Simulation summary

r²SCAN gives InCd₂PN₄ (space group No. 31) a V/N of 13 Å3/atom. MS-B86bl gives IrLaCa₂Sr (space group No. 123) a formation enthalpy of -0.2 eV/atom. revTPSS predicts that AlCo₂FeC (space group No. 123) (+2% biaxial strain in the (100) plane) has a magnetization M of 0.3 μ_B/atom. r²SCAN gives MoInO₄F (space group No. 12) a V/N of 17 Å3/atom. r²SCAN predicts that GaCo₂Fe (space group No. 225) (+0.8% biaxial strain in the (001) plane) has a D(E) averaged from about 0.2 eV below to about 0.2 eV above E_F of 0.420 states/eV per atom, a mean carrier speed at the Fermi energy of 4.729 10⁵ m/s, an electron spin polarization in an energy window around E_F of -12.48 %, a maximum atom-resolved spin moment of 2.967 μ_B, a strain energy of 1.290 meV per atom and an average of the two in-plane principal stresses (tension taken as positive) of 2.063 GPa. LDA predicts that Sc₂YLaGe₂O₁₀ (space group No. 5) has a harmonic mean of the directional hole effective masses of 1.057 m_0. HSE predicts that CuAuZrHf (space group No. 35) has a V/N of 19 Å3/atom. BEEF-vdW predicts that Ti₂ScB₄ (space group No. 71) has a calculated band gap of 0.0 eV. r²SCAN predicts that AuRb₅I₄ (space group No. 139) (on the lattice of Cs5AuI4) has a calculated band gap of 3.3 eV. r²SCAN gives CdPb₄S₃Se₂ (space group No. 107) a formation enthalpy of -0.7 eV/atom. GGA-PBEsol gives Hf3NbNi2 (space group Fmm2) an elastic Debye temperature θ_D of 231.8 K. r²SCAN predicts that InCu₂BS₄ (space group No. 82) has a V/N of 17 Å3/atom. HISS+SOC gives Zn3Al5 (space group Cmmm) a calculated band gap of 0.0 eV. r²SCAN gives Mg₃GeN (space group No. 221) a V/N of 15 Å3/atom. r²SCAN gives Sr₄BaN₂S₂ (space group No. 12) (remark: doubtful) a direction-averaged optical dielectric constant of 5.306 and a zero-frequency electronic refractive index (directional average) of 2.303. r²SCAN predicts that LaYO3 (space group P-6m2) has a formation enthalpy of -3.6 eV/atom.